Simulation summary

PBE+D3(BJ) run on Ag3In, (111) film, about 10 Å thick, with Cd for the outermost Ag finished: density of states within about 0.2 eV of the Fermi level = 0.266 states/eV per atom
GGA-PBEsol run on In5Ag2 (001) surface (space group C2/m, monoclinic), 14.2 Å slab finished: density of states within about 0.2 eV of the Fermi level = 0.441 states/eV per atom
GGA-PBE run on MoHfSi (010) surface (space group Pnma, orthorhombic), 3.5 Å slab finished: density of states within about 0.2 eV of the Fermi level = 0.738 states/eV per atom
PBE+D3(BJ) run on ZrTiPTe2 (space group C2/m, monoclinic), two-dimensional structure, 1L finished: density of states within about 0.2 eV of the Fermi level = 0.483 states/eV per atom
GGA-PBE run on TiTaO4 (010) surface (space group Cmmm, orthorhombic), 6.8 Å slab (remark: doubtful) finished: density of states within about 0.2 eV of the Fermi level = 0.325 states/eV per atom, spin polarisation near the Fermi level = 70.69 %
WC run on TiSi (space group Cmmm), (010) surface, 12.3 Å film finished: density of states within about 0.2 eV of the Fermi level = 0.691 states/eV per atom
GGA-PBEsol run on ZrNbN2 (11-20) surface (space group P-6m2, hexagonal), 6.1 Å slab finished: density of states within about 0.2 eV of the Fermi level = 0.535 states/eV per atom
PBE+D3(BJ) run on PtZrSe2Te2 (space group Pm, monoclinic), two-dimensional structure, 2-layer-thick film finished: density of states within about 0.2 eV of the Fermi level = 0.173 states/eV per atom
PBE+D3(BJ) run on Hf2VSe6 (space group C2/m), sheet, 2 layers finished: density of states within about 0.2 eV of the Fermi level = 0.468 states/eV per atom, spin polarisation near the Fermi level = 79.92 %, largest spin moment on one atom = 1.214 μB
GGA-PBE run on Ni, (111) surface slab, approximately 12 Å thick, with Cu on the outermost Ni sites finished: density of states within about 0.2 eV of the Fermi level = 1.295 states/eV per atom, spin polarisation near the Fermi level = -69.61 %, largest spin moment on one atom = 0.643 μB
PBE+D2 run on 1T-TiSe2, two-dimensional structure, 3-layer-thick film finished: density of states within about 0.2 eV of the Fermi level = 0.275 states/eV per atom
DFT-LDA run on AlMnY (space group P4/nmm, tetragonal) finished: density of states within about 0.2 eV of the Fermi level = 0.954 states/eV per atom, spin polarisation near the Fermi level = -40.51 %, largest spin moment on one atom = 2.211 μB
WC run on Co2BaAs2 (101) surface (space group I4/mmm, tetragonal), 7.4 Å slab finished: density of states within about 0.2 eV of the Fermi level = 0.574 states/eV per atom, largest spin moment on one atom = 0.001 μB
GGA-PBEsol run on Cu3Ni2 (001) surface (space group C2/m, monoclinic), 7.9 Å slab finished: density of states within about 0.2 eV of the Fermi level = 1.199 states/eV per atom
GGA-PBEsol run on fcc Ir (110) surface (space group Fm-3m, cubic), 4.1 Å slab (remark: doubtful) finished: density of states within about 0.2 eV of the Fermi level = 1.814 states/eV per atom
PW91 run on Cd, (111) film, about 13 Å thick finished: density of states within about 0.2 eV of the Fermi level = 0.354 states/eV per atom
r²SCAN+D3(BJ)-ATM run on MnP-type PdGe finished: density of states within about 0.2 eV of the Fermi level = 0.244 states/eV per atom
PW91 run on L10 TiGa (space group P4/mmm), (110) surface, 9.8 Å film finished: density of states within about 0.2 eV of the Fermi level = 0.808 states/eV per atom
GGA-PBE run on CuCo (11-20) surface (space group P-6m2, hexagonal), 7.5 Å slab finished: density of states within about 0.2 eV of the Fermi level = 1.072 states/eV per atom, spin polarisation near the Fermi level = -67.13 %, largest spin moment on one atom = 1.872 μB
rSCAN run on BaNiS2 (space group P4/nmm), (100) surface, 6.5 Å film (remark: doubtful) finished: density of states within about 0.2 eV of the Fermi level = 0.697 states/eV per atom
GGA-PBEsol run on In2CuAu3, (110) surface slab, approximately 8 Å thick, with Al on the outermost In sites (remark: doubtful) finished: density of states within about 0.2 eV of the Fermi level = 0.336 states/eV per atom
GGA-PBE run on MoGe2 (space group Pnma), (010) surface, 5.2 Å film finished: density of states within about 0.2 eV of the Fermi level = 0.522 states/eV per atom
GGA-PBE run on TiWC2, (11-20) surface slab, t_film ≈ 8 Å, surface ∥ parent {110}_cubic, outermost Ti → Nb finished: density of states within about 0.2 eV of the Fermi level = 0.551 states/eV per atom
r²SCAN run on Sm2O2Te (space group I4/mmm, tetragonal) finished: density of states within about 0.2 eV of the Fermi level = 1.180 states/eV per atom, spin polarisation near the Fermi level = 90.77 %, largest spin moment on one atom = 4.942 μB
GGA-PBE run on Sn2AuPd (space group P-3m1, trigonal) finished: density of states within about 0.2 eV of the Fermi level = 0.381 states/eV per atom, mean Fermi velocity = 8.942 10⁵ m/s
optB88-vdW run on marcasite FeTe2 (001) surface (space group Pnnm, orthorhombic), 9.6 Å slab finished: density of states within about 0.2 eV of the Fermi level = 0.522 states/eV per atom, spin polarisation near the Fermi level = -73.43 %, largest spin moment on one atom = 2.120 μB
PBE+SOC run on ε-HfH2 (space group I4/mmm, tetragonal) finished: density of states within about 0.2 eV of the Fermi level = 0.168 states/eV per atom
GGA-PBEsol run on oP10-CrB4 finished: density of states within about 0.2 eV of the Fermi level = 0.084 states/eV per atom
GGA-PBEsol run on VC (space group P-6m2), (11-20) surface, 8.4 Å film finished: density of states within about 0.2 eV of the Fermi level = 0.632 states/eV per atom, spin polarisation near the Fermi level = -7.45 %, largest spin moment on one atom = 0.359 μB
revPBE run on NiTeSe (11-20) surface (space group P3m1, trigonal), 9.3 Å slab finished: density of states within about 0.2 eV of the Fermi level = 0.608 states/eV per atom
r²SCAN run on TiS (11-20) surface (space group P-6m2, hexagonal), 8.1 Å slab finished: density of states within about 0.2 eV of the Fermi level = 0.694 states/eV per atom
GGA-PBEsol run on VScB2 (100) surface (space group Pmn2_1, orthorhombic), 9.2 Å slab finished: density of states within about 0.2 eV of the Fermi level = 0.562 states/eV per atom